Simulation summary

We ran r2SCAN+rVV10 on hexagonal InGaSe3 in P61 and found that its modulus of rigidity is 18.0 GPa, its Young's modulus is 45.8 GPa, its Poisson's ratio σ is 0.27, its mass density is 5.27 g/cm3, its bulk modulus is 33.3 GPa and its Ranganathan–Ostoja-Starzewski anisotropy index is 0.07.
We ran r2SCAN+rVV10 on tetragonal Ba2ScAu3Sb4 in P-4m2 and found that its modulus of rigidity is 20.5 GPa, its Young's modulus is 55.5 GPa, its Poisson's ratio σ is 0.36, its mass density is 8.55 g/cm3, its bulk modulus is 64.5 GPa and its Ranganathan–Ostoja-Starzewski anisotropy index is 0.26.
When monoclinic KH3P2O6 in P21/c is calculated with r2SCAN, the modulus of rigidity is 11.3 GPa, the Young's modulus is 29.6 GPa, the Poisson's ratio σ is 0.31, the mass density is 2.18 g/cm3, the bulk modulus is 25.4 GPa and the Ranganathan–Ostoja-Starzewski anisotropy index is 0.86.
When tetragonal CaZrTiIr2 in I-4m2 is calculated with r2SCAN, the modulus of rigidity is 31.8 GPa, the Young's modulus is 88.1 GPa, the Poisson's ratio σ is 0.39, the mass density is 8.94 g/cm3, the bulk modulus is 129 GPa and the Ranganathan–Ostoja-Starzewski anisotropy index is 1.0.
We ran r2SCAN on rock salt SnAs in Fm-3m and found that its modulus of rigidity is 42.8 GPa, its Young's modulus is 107 GPa, its Poisson's ratio σ is 0.25, its mass density is 6.77 g/cm3, its bulk modulus is 72.3 GPa and its Ranganathan–Ostoja-Starzewski anisotropy index is 0.58.
When tetragonal Ag6AuSb in P4/mmm is calculated with r2SCAN, the modulus of rigidity is 22.1 GPa, the Young's modulus is 61.6 GPa, the Poisson's ratio σ is 0.40, the mass density is 10.9 g/cm3, the bulk modulus is 98.6 GPa and the Ranganathan–Ostoja-Starzewski anisotropy index is 1.6.
We ran r2SCAN on tetragonal In2Ga9Al in P4/mmm and found that its modulus of rigidity is 11.8 GPa, its Young's modulus is 32.9 GPa, its Poisson's ratio σ is 0.40, its mass density is 6.27 g/cm3, its bulk modulus is 51.5 GPa and its Ranganathan–Ostoja-Starzewski anisotropy index is 2.5.
We ran r2SCAN on tetragonal NdFe4Al8 in I4/mmm and found that its modulus of rigidity is 84.0 GPa, its Young's modulus is 201 GPa, its Poisson's ratio σ is 0.19, its mass density is 4.99 g/cm3, its bulk modulus is 109 GPa and its Ranganathan–Ostoja-Starzewski anisotropy index is 0.29.